Simulation summary

compound; space group; case; method; remark; result
Ir (iridium); No. 225; O_Ir–O_Ir pair (both O atoms off-center), 108-site supercell, 3.05 Å apart, on lattice sites 3.85 Å apart, sharing no host neighbours, each O beside 3 Ir; PBEsol on rescaled r2SCAN geometries; "the same calculation in r2SCAN missed its lab check on indium's pairs in Cu and Ag; may include binding to the vacancy beside O; the interaction reaches far, so further shells and periodic images may matter"; binding energy Eb (positive values indicate an attractive interaction) 0.280 eV
one Au atom on ideal, vacancy-free freestanding monolayer graphene; -; -; RPBE on r2SCAN+rVV10 geometries; the same calculation in r2SCAN+rVV10 missed its lab check; "depth of the deepest binding site below the free-atom energy (positive if bound) -0.21 eV; energy of the transition state for crossing the sheet, with the free atom as zero 10.12 eV"
one Mn atom on free-standing pristine monolayer 1T-PtSe2; -; -; r2SCAN+rVV10; "this method missed its lab check; may not be converged"; "depth of the deepest binding site below the free-atom energy (positive if bound) 2.58 eV; energy of the transition state for crossing the sheet, with the free atom as zero -1.02 eV; formation energy at the most stable site, referenced to bulk Mn 0.87 eV; E_f of the penetration transition state (μ_Mn = bulk Mn) 2.43 eV"
one Li atom on free-standing monolayer 1H-WS2 with two neighbouring S vacancies in the upper face; -; -; r2SCAN+rVV10; this method missed its lab check; "depth of the deepest binding site below the free-atom energy (positive if bound) 2.49 eV; energy of the transition state for crossing the sheet, with the free atom as zero 2.84 eV; formation energy at the most stable site, referenced to bulk Li -0.87 eV; E_f of the penetration transition state (μ_Li = bulk Li) 4.46 eV; ΔE_min (ref. adatom on pristine sheet) -1.05 eV; transition-state energy for passing through the sheet, relative to an adatom on the pristine sheet 4.28 eV"
single Pb atom on freestanding monolayer h-BN with a divacancy; -; -; rev-vdW-DF2 on r2SCAN+rVV10 geometries; the same calculation in r2SCAN+rVV10 missed its lab check; "depth of the deepest binding site below the free-atom energy (positive if bound) 6.08 eV; energy of the transition state for crossing the sheet, with the free atom as zero -3.56 eV; ΔE_min (ref. adatom on pristine sheet) -5.59 eV; transition-state energy for passing through the sheet, relative to an adatom on the pristine sheet -3.07 eV"
one Se atom on free-standing monolayer h-BN with a divacancy; -; -; HSE06-D3(BJ) on r2SCAN+rVV10 geometries; barely checked against measurements; "energy released on binding the free atom at its most stable site 6.18 eV; energy relative to an adatom on the pristine sheet (at its deepest site) -5.70 eV"
1T-HfS2 monolayer, free-standing, with one top-side S point vacancy and one Mg atom; -; -; rev-vdW-DF2 on r2SCAN+rVV10 geometries; the same calculation in r2SCAN+rVV10 missed its lab check; "depth of the deepest binding site below the free-atom energy (positive if bound) 1.44 eV; ΔE_min (ref. adatom on pristine sheet) -0.16 eV"
one Pt atom on free-standing monolayer 1H-MoSe2 with one Mo vacancy; -; -; rev-vdW-DF2 on r2SCAN+rVV10 geometries; the same calculation in r2SCAN+rVV10 missed its lab check; "depth of the deepest binding site below the free-atom energy (positive if bound) 7.94 eV; energy of the transition state for crossing the sheet, with the free atom as zero -7.79 eV; ΔE_min (ref. adatom on pristine sheet) -4.99 eV; transition-state energy for passing through the sheet, relative to an adatom on the pristine sheet -4.84 eV"